Simulation summary

[r²SCAN+rVV10] NbRuTe in R-3m, No. 166: formation enthalpy = -0.33 eV atom⁻¹
[DFT (r2SCAN)] Pt3Cd2Ga in R-3m, No. 166: formation enthalpy = -0.51 eV atom⁻¹
[DFT (r2SCAN)] NbPd6Zn in P4/mmm: formation enthalpy = -0.45 eV atom⁻¹
[r²SCAN+rVV10] TlPbPuBr6 in P-31c, No. 163: formation enthalpy = -1.39 eV atom⁻¹
[DFT (r2SCAN)] Pd8Ga2Ge in Immm, No. 71: formation enthalpy = -0.47 eV atom⁻¹
[DFT (r2SCAN)] Sc2FeIn8 in P4/mmm, No. 123: formation enthalpy = -0.26 eV atom⁻¹
[r²SCAN+rVV10] GaGe2Sb in I-42d, No. 122: formation enthalpy = 0.01 eV atom⁻¹
[r²SCAN+rVV10] C10H17Cl3CuN4O in P-1, No. 2: formation enthalpy = -0.28 eV atom⁻¹
[DFT (r2SCAN)] AgZnAl2 in R-3m, No. 166: formation enthalpy = 0.00 eV atom⁻¹
[DFT (r2SCAN)] Li4Tm3ScSe8 in R-3m, No. 166: formation enthalpy = -1.92 eV atom⁻¹
[DFT (r2SCAN)] Pd3CuZn6 in P21/m: formation enthalpy = -0.38 eV atom⁻¹
[DFT (r2SCAN)] Nb2CrRu in P4/mmm, No. 123: formation enthalpy = -0.16 eV atom⁻¹